Simulation summary

Q: What does r²SCAN+rVV10 with HSE06 band edges give for a MoSi₂(001)/YScO₃(001) stack (remark: this method failed a lab check: a barrier's change between two metals on one substrate)?
A: The electron barrier is 2.41 eV and the hole barrier is 3.89 eV.

Q: What does r²SCAN+rVV10 give for Pbcn W2C(010) on P63/mmc C(0001)?
A: The work of separation is 0.80 J/m², the shortest distance across is 2.48 Å and the contact potential is 0.16 eV.

Q: What does r²SCAN+rVV10 give for FeP₂(101) covered by Cr(100) (remark: this method failed a lab check: work of separation)?
A: The work of separation is 4.00 J/m².

Q: What does r²SCAN+rVV10 with HSE06 band edges give for the Pd(100)/ML GaSe contact (remark: this method failed a lab check: a barrier's change between two contacts, against spectra)?
A: The electron barrier is 1.199 eV and the hole barrier is 1.789 eV.